Computed values

We ran GGA-PBEsol on a beryllium interstitial (Be$_{i}$) in θ-Al$_{2}$O$_{3}$ in C2/m (at the energy minimum of the migration path) (remark: a rival form or path lies close; not checked against measurements) and found that its relaxation volume (charge +2, Fermi level at the valence band top) is 5.8 Å³ and its relaxation volume (charge +2, Fermi level at the conduction band bottom) is 20.2 Å³.

We ran ωB97M-V/C-PCM//B3LYP-D4 with no outer waters on the aqueous equilibrium [Ce(H2O)8]³⁺ + C2F3O2⁻ ⇌ [Ce(C2F3O2)(H2O)8]²⁺ (ligand, in any protonation state: trifluoroacetate) (remark: the same calculation in ωB97M-V/SMD missed its lab check) and found that its log10 of the binding constant at 25 °C is 8.4.

We ran HISS on near-interfacial V_O in an amorphous HfO$_{2}$/In$_{2}$O$_{3}$ bilayer, both layers amorphous (5.4 angstroms inside the HfO$_{2}$ (amorphous) from interface 1) (remark: one site in one model; one charge is only metastable; the defect moves or rebonds away from this site; a lower structure may be missing; the same calculation in HSE06 missed its lab check) and found that its transition level above valence band of amorphous In2O3 (+2/+1) is 5.99 eV and its transition level above valence band of amorphous In2O3 (+2/0) is 4.74 eV.

We ran r²SCAN with a full core hole on an O atom (neighbours In at 2.05 Å (which has 5 O), In at 2.10 Å (5 O), In at 2.11 Å (6 O)) in a-InGaZnO (In:Ga:Zn = 10:1:1) (pristine structure from quench run 5, 1 eV line broadening, absolute energy scale set by the measured peak of ZnO) (remark: such values missed their lab check; a learned potential made the glass) and found that its onset of the O K-edge absorption (where the cross-section reaches 0.25 Mb) is 531.36 eV, its centroid of the O K-edge absorption (over 528 to 548 eV) is 537.99 eV, its peak energy of the O K-edge absorption (1st of 3 peaks) is 534.7 eV, its peak energy of the O K-edge absorption (2nd of 3 peaks) is 537.6 eV and its peak energy of the O K-edge absorption (3rd of 3 peaks) is 540.1 eV.